Computed values

r2SCAN predicts that orthorhombic Cs2TaF4 (space group Fmmm, no. 69) has an E_f of -2.29 eV atom⁻¹.

PBEsol gives rhombohedral SrCaBiSbO6 (space group R3, no. 146) an E_f of -2.10 eV atom⁻¹.

rev-vdW-DF2 predicts that SnGe5Si2 (space group I-4) has an E_f of 0.05 eV atom⁻¹.

HSE06 gives trigonal Ta2Mo (space group P-3m1, no. 164) an E_f of -0.11 eV atom⁻¹.

r2SCAN+rVV10 gives Ga4NP2Bi (space group Pmm2) (remark: doubtful: it includes the strain energy of another functional's geometry) an E_f of -0.14 eV atom⁻¹.

r2SCAN gives BaPtTeO6 (space group P312) an E_f of -1.56 eV atom⁻¹.

mBEEF predicts that cubic AgMgRhH6 (space group F-43m, no. 216) has an E_f of -0.10 eV atom⁻¹.

SevenNet-l3i5 (machine-learned potential) predicts that tetragonal K2CdGeO4 (space group I-4, no. 82) has an E_f of -1.61 eV atom⁻¹.

HSE06 predicts that trigonal K3F2Cl (space group P-3m1, no. 164) has an E_f of -2.52 eV atom⁻¹.

optPBE-vdW gives cubic MgScPtRh (space group F-43m, no. 216) an E_f of -0.99 eV atom⁻¹.

WC gives tetragonal SrMgAg (space group I4/mmm, no. 139) an E_f of -0.25 eV atom⁻¹.

SCAN+rVV10 gives tetragonal Ni3InAl2 (space group P4/mmm, no. 123) an E_f of -0.56 eV atom⁻¹.

rev-vdW-DF2 predicts that rhombohedral Sr2PtRh3 (space group R-3m, no. 166) has an E_f of -0.45 eV atom⁻¹.

PBEsol predicts that trigonal NbSi4C5 (space group P3m1, no. 156) has an E_f of -0.07 eV atom⁻¹.

PET-MAD-S 1.6 (machine-learned potential) predicts that Hg8SeTe7 (space group P-42m) has an E_f of -0.21 eV atom⁻¹.

PET-OMAD-S (machine-learned potential) predicts that Hf3In (space group Pm-3n) has an E_f of -0.12 eV atom⁻¹.

r2SCAN predicts that tetragonal LiGeP2 (space group I-42d, no. 122) has an E_f of -0.08 eV atom⁻¹.

HSE06 predicts that tetragonal VPdSi2 (space group P4/mmm, no. 123) (remark: doubtful: it includes the strain energy of another functional's geometry) has an E_f of -0.33 eV atom⁻¹.

PBEsol gives hexagonal ordered K0.5Li0.5O (space group P63/mmc, no. 194) an E_f of -1.24 eV atom⁻¹.

r2SCAN+D3(BJ) gives monoclinic SbPTeSe2 (space group Cm, no. 8) an E_f of -0.05 eV atom⁻¹.

HSE06 predicts that tetragonal HfTiAu (space group P4/nmm, no. 129) has an E_f of -0.40 eV atom⁻¹.

HSE06 gives Ru3PtGeSi3 (space group P4mm) an E_f of -0.55 eV atom⁻¹.

GAM gives tetragonal TiRu2Ge (space group P4/mmm, no. 123) an E_f of -0.77 eV atom⁻¹.

HSE06 gives tetragonal Mg4GaSn (space group P4/mmm, no. 123) an E_f of -0.15 eV atom⁻¹.

LDA predicts that RhGaBr6 (space group C2) (remark: doubtful: it includes the strain energy of another functional's geometry) has an E_f of -0.94 eV atom⁻¹.

PET-OMAD-S (machine-learned potential) gives orthorhombic Y2C (space group Cmcm, no. 63) an E_f of -0.27 eV atom⁻¹.

AM05 predicts that tetragonal ordered PbS0.8Se0.2 (space group I4/mmm, no. 139) has an E_f of -0.51 eV atom⁻¹.

HSE06 gives V3W2 (space group I4/mmm) an E_f of -0.07 eV atom⁻¹.

LDA gives tetragonal ScPtAg (space group I4mm, no. 107) an E_f of -0.74 eV atom⁻¹.

PBEsol predicts that monoclinic In2SnGeS4 (space group P2/m, no. 10) has an E_f of -0.39 eV atom⁻¹.

optB88-vdW gives monoclinic K2ZnSnSeTe3 (space group Cm, no. 8) (remark: doubtful: it includes the strain energy of another functional's geometry) an E_f of -0.64 eV atom⁻¹.

r2SCAN gives rhombohedral SrAgZnGa (space group R3m, no. 160) an E_f of -0.28 eV atom⁻¹.